Computed values

Formula & Space group & System & Functional & Formation enthalpy [eV per atom] & measured \\
\hline
tetragonal Al1 Au1 Te2 & I4̄2d & - & DFT (r2SCAN) & -0.35 & - \\
monoclinic ordered Mg₀.₅Cd₀.₅Sb & P2₁/c & - & r2SCAN+rVV10 & -0.22 & - \\
SeOClF & Pca21 & - & r2SCAN+D4 & -1.01 & - \\
monoclinic LaTaO₄ & - & - & hybrid DFT (HSE06) & -3.36 & - \\
LiMnCu6 & Fm-3m & - & DFT (r2SCAN) & -0.01 & - \\
orthorhombic Ga1 Ni1 Ta1 & Cmcm & - & DFT (r2SCAN) & -0.39 & - \\
monoclinic O4 Sb1 Y1 & C2/c & - & DFT (r2SCAN) & -2.59 & - \\
ZnPtO2 & P-4m2 & - & hybrid DFT (HSE06) & -0.94 & - \\
rhombohedral C1 Ta2 & R3̄m & - & r2SCAN+D4 & -0.53 & C1 Ta2 (P-3m1): formation enthalpy -51 kcal/mol (298 K) \\
orthorhombic Cs3 Hf2 K1 O6 & Ama2 & - & DFT (r2SCAN) & -2.69 & - \\
tetragonal La1 Li1 O4 Pt2 & P4₂/mmc & - & DFT (r2SCAN) & -1.84 & - \\
cubic Pd6 Sc1 Zr1 & Fm3̄m & - & DFT (r2SCAN) & -0.88 & - \\
Pu2C3-type Y₂C₃ & - & - & DFT (r2SCAN) & -0.39 & - \\
monoclinic Al1 Ga1 S3 & Cc & - & DFT (r2SCAN) & -1.03 & - \\
tetragonal Cu2 Ga1 Li1 S4 & I4̄ & - & DFT (r2SCAN) & -0.65 & - \\
MoO3 & R-3 & - & DFT (r2SCAN) & -2.06 & MoO3 (orthorhombic MoO3 type, Pnma): formation enthalpy -180.3 kcal/mol (298 K) \\
orthorhombic Co1 Si1 Ta1 & Pnma & - & DFT (r2SCAN) & -0.68 & - \\
CaB₂O₄(I) & - & - & PBE0 & -2.81 & formation enthalpy -2030.9 kJ/mol, or -3.007 eV/atom (single crystal, 298 K) \\
trigonal Nb2 Ti1 & P3̄m1 & - & r2SCAN+rVV10 & 0.02 & - \\
orthorhombic Ge1 V1 & Pnma & ISPIN = 1 & DFT (r2SCAN) & -0.07 & - \\
Li2Ti5N7 & C2/m & - & DFT (r2SCAN) & -1.68 & - \\
monoclinic Al1 F4 N1 O2 & P2₁/c & - & r2SCAN+rVV10 & -2.19 & - \\
ScAl4N5 & R3m & - & hybrid DFT (HSE06) & -1.46 & - \\
monoclinic B4 Ni1 V4 & C2/m & - & DFT (r2SCAN) & -0.77 & - \\